gaseous ZrF4(PH3), name: tetrafluoro(phosphine)zirconium; binary-encounter-Bethe (BEB) theory on Hartree-Fock orbitals with an ωB97M-V threshold (remark: not checked against measurements; Hartree-Fock's electronic state may differ from DFT's); electron-impact ionization rate coefficient (Maxwellian electrons, kT = 2 eV) 6.2e-17 m³/s; electron-impact ionization rate coefficient (Maxwellian electrons, kT = 3 eV) 7.5e-16 m³/s; electron-impact ionization rate coefficient (Maxwellian electrons, kT = 5 eV) 7.2e-15 m³/s; electron-impact ionization rate coefficient (Maxwellian electrons, kT = 10 eV) 5.1e-14 m³/s
gaseous Fe(CO)3(NH3), name: amminetricarbonyliron; binary-encounter-Bethe (BEB) theory on Hartree-Fock orbitals with an ωB97M-V threshold (remark: not checked against measurements; Hartree-Fock's electronic state may differ from DFT's); electron-impact ionization rate coefficient (Maxwellian electrons, kT = 2 eV) 8.6e-16 m³/s; electron-impact ionization rate coefficient (Maxwellian electrons, kT = 3 eV) 4.1e-15 m³/s; electron-impact ionization rate coefficient (Maxwellian electrons, kT = 5 eV) 1.9e-14 m³/s; electron-impact ionization rate coefficient (Maxwellian electrons, kT = 10 eV) 8.6e-14 m³/s
gaseous SiFClI, name: chlorofluoroiodosilyl radical; binary-encounter-Bethe (BEB) theory on Hartree-Fock orbitals with an ωB97M-V threshold (remark: not checked against measurements); electron-impact ionization rate coefficient (Maxwellian electrons, kT = 2 eV) 3.9e-16 m³/s; electron-impact ionization rate coefficient (Maxwellian electrons, kT = 3 eV) 2.9e-15 m³/s; electron-impact ionization rate coefficient (Maxwellian electrons, kT = 5 eV) 1.8e-14 m³/s; electron-impact ionization rate coefficient (Maxwellian electrons, kT = 10 eV) 8.7e-14 m³/s
gaseous AsHF2, name: difluoroarsine; binary-encounter-Bethe (BEB) theory on Hartree-Fock orbitals with an ωB97M-V threshold (remark: not checked against measurements); electron-impact ionization rate coefficient (Maxwellian electrons, kT = 2 eV) 5.8e-17 m³/s; electron-impact ionization rate coefficient (Maxwellian electrons, kT = 3 eV) 5.6e-16 m³/s; electron-impact ionization rate coefficient (Maxwellian electrons, kT = 5 eV) 4.4e-15 m³/s; electron-impact ionization rate coefficient (Maxwellian electrons, kT = 10 eV) 2.7e-14 m³/s
gaseous GaMe(Me-amd), name: (N,N'-dimethylacetamidinato)(methyl)gallium; binary-encounter-Bethe (BEB) theory on Hartree-Fock orbitals with an ωB97M-V threshold (remark: not checked against measurements); electron-impact ionization rate coefficient (Maxwellian electrons, kT = 2 eV) 1.2e-15 m³/s; electron-impact ionization rate coefficient (Maxwellian electrons, kT = 3 eV) 6.2e-15 m³/s; electron-impact ionization rate coefficient (Maxwellian electrons, kT = 5 eV) 3.1e-14 m³/s; electron-impact ionization rate coefficient (Maxwellian electrons, kT = 10 eV) 1.4e-13 m³/s
gaseous ZrCpH, name: (cyclopentadienyl)hydridozirconium; binary-encounter-Bethe (BEB) theory on Hartree-Fock orbitals with an ωB97M-V threshold (remark: not checked against measurements; Hartree-Fock's electronic state may differ from DFT's); electron-impact ionization rate coefficient (Maxwellian electrons, kT = 2 eV) 1.9e-15 m³/s; electron-impact ionization rate coefficient (Maxwellian electrons, kT = 3 eV) 8.9e-15 m³/s; electron-impact ionization rate coefficient (Maxwellian electrons, kT = 5 eV) 3.8e-14 m³/s; electron-impact ionization rate coefficient (Maxwellian electrons, kT = 10 eV) 1.5e-13 m³/s
gaseous RuH2(CO)4, name: tetracarbonyldihydridoruthenium; binary-encounter-Bethe (BEB) theory on Hartree-Fock orbitals with an ωB97M-V threshold (remark: not checked against measurements; Hartree-Fock's electronic state may differ from DFT's); electron-impact ionization rate coefficient (Maxwellian electrons, kT = 2 eV) 2.4e-16 m³/s; electron-impact ionization rate coefficient (Maxwellian electrons, kT = 3 eV) 2e-15 m³/s; electron-impact ionization rate coefficient (Maxwellian electrons, kT = 5 eV) 1.4e-14 m³/s; electron-impact ionization rate coefficient (Maxwellian electrons, kT = 10 eV) 8.5e-14 m³/s
gaseous MoCl(NMe2), name: chloro(dimethylamido)molybdenum; binary-encounter-Bethe (BEB) theory on Hartree-Fock orbitals with an ωB97M-V threshold (remark: not checked against measurements; Hartree-Fock's electronic state may differ from DFT's); electron-impact ionization rate coefficient (Maxwellian electrons, kT = 2 eV) 6.4e-16 m³/s; electron-impact ionization rate coefficient (Maxwellian electrons, kT = 3 eV) 4.2e-15 m³/s; electron-impact ionization rate coefficient (Maxwellian electrons, kT = 5 eV) 2.4e-14 m³/s; electron-impact ionization rate coefficient (Maxwellian electrons, kT = 10 eV) 1.2e-13 m³/s
gaseous VCl3(NMe2), name: trichloro(dimethylamido)vanadium; binary-encounter-Bethe (BEB) theory on Hartree-Fock orbitals with an ωB97M-V threshold (remark: not checked against measurements; its ionization threshold is unsure; Hartree-Fock's electronic state may differ from DFT's); electron-impact ionization rate coefficient (Maxwellian electrons, kT = 2 eV) 4.4e-16 m³/s; electron-impact ionization rate coefficient (Maxwellian electrons, kT = 3 eV) 3.6e-15 m³/s; electron-impact ionization rate coefficient (Maxwellian electrons, kT = 5 eV) 2.4e-14 m³/s; electron-impact ionization rate coefficient (Maxwellian electrons, kT = 10 eV) 1.3e-13 m³/s
gaseous GaCl3(SMe2), name: trichloro(dimethyl sulfide)gallium; binary-encounter-Bethe (BEB) theory on Hartree-Fock orbitals with an ωB97M-V threshold (remark: not checked against measurements); electron-impact ionization rate coefficient (Maxwellian electrons, kT = 2 eV) 3.2e-16 m³/s; electron-impact ionization rate coefficient (Maxwellian electrons, kT = 3 eV) 3.2e-15 m³/s; electron-impact ionization rate coefficient (Maxwellian electrons, kT = 5 eV) 2.4e-14 m³/s; electron-impact ionization rate coefficient (Maxwellian electrons, kT = 10 eV) 1.3e-13 m³/s
gaseous furan; binary-encounter-Bethe (BEB) theory on Hartree-Fock orbitals with an ωB97M-V threshold (remark: not checked against measurements); electron-impact ionization rate coefficient (Maxwellian electrons, kT = 2 eV) 3.1e-16 m³/s; electron-impact ionization rate coefficient (Maxwellian electrons, kT = 3 eV) 2.1e-15 m³/s; electron-impact ionization rate coefficient (Maxwellian electrons, kT = 5 eV) 1.2e-14 m³/s; electron-impact ionization rate coefficient (Maxwellian electrons, kT = 10 eV) 6.2e-14 m³/s
gaseous HF, name: hydrogen fluoride; binary-encounter-Bethe (BEB) theory on Hartree-Fock orbitals with an ωB97M-V threshold (remark: not checked against measurements); electron-impact ionization rate coefficient (Maxwellian electrons, kT = 2 eV) 2.9e-18 m³/s; electron-impact ionization rate coefficient (Maxwellian electrons, kT = 3 eV) 5.8e-17 m³/s; electron-impact ionization rate coefficient (Maxwellian electrons, kT = 5 eV) 7.5e-16 m³/s; electron-impact ionization rate coefficient (Maxwellian electrons, kT = 10 eV) 6.5e-15 m³/s
gaseous SiCl3(acac), name: (acetylacetonato)trichlorosilane; binary-encounter-Bethe (BEB) theory on Hartree-Fock orbitals with an ωB97M-V threshold (remark: not checked against measurements); electron-impact ionization rate coefficient (Maxwellian electrons, kT = 2 eV) 4.1e-16 m³/s; electron-impact ionization rate coefficient (Maxwellian electrons, kT = 3 eV) 3.8e-15 m³/s; electron-impact ionization rate coefficient (Maxwellian electrons, kT = 5 eV) 2.7e-14 m³/s; electron-impact ionization rate coefficient (Maxwellian electrons, kT = 10 eV) 1.6e-13 m³/s
gaseous AlMe(O2CH), name: (formato)(methyl)aluminium; binary-encounter-Bethe (BEB) theory on Hartree-Fock orbitals with an ωB97M-V threshold (remark: not checked against measurements); electron-impact ionization rate coefficient (Maxwellian electrons, kT = 2 eV) 6.5e-16 m³/s; electron-impact ionization rate coefficient (Maxwellian electrons, kT = 3 eV) 3.3e-15 m³/s; electron-impact ionization rate coefficient (Maxwellian electrons, kT = 5 eV) 1.6e-14 m³/s; electron-impact ionization rate coefficient (Maxwellian electrons, kT = 10 eV) 7.3e-14 m³/s
gaseous TaH4, name: tantalum tetrahydride; binary-encounter-Bethe (BEB) theory on Hartree-Fock orbitals with an ωB97M-V threshold (remark: not checked against measurements; Hartree-Fock's electronic state may differ from DFT's); electron-impact ionization rate coefficient (Maxwellian electrons, kT = 2 eV) 3.2e-16 m³/s; electron-impact ionization rate coefficient (Maxwellian electrons, kT = 3 eV) 2.2e-15 m³/s; electron-impact ionization rate coefficient (Maxwellian electrons, kT = 5 eV) 1.3e-14 m³/s; electron-impact ionization rate coefficient (Maxwellian electrons, kT = 10 eV) 5.9e-14 m³/s
gaseous BiH2, name: bismuth dihydride; binary-encounter-Bethe (BEB) theory on Hartree-Fock orbitals with an ωB97M-V threshold (remark: not checked against measurements); electron-impact ionization rate coefficient (Maxwellian electrons, kT = 2 eV) 5.5e-16 m³/s; electron-impact ionization rate coefficient (Maxwellian electrons, kT = 3 eV) 3.3e-15 m³/s; electron-impact ionization rate coefficient (Maxwellian electrons, kT = 5 eV) 1.6e-14 m³/s; electron-impact ionization rate coefficient (Maxwellian electrons, kT = 10 eV) 6.2e-14 m³/s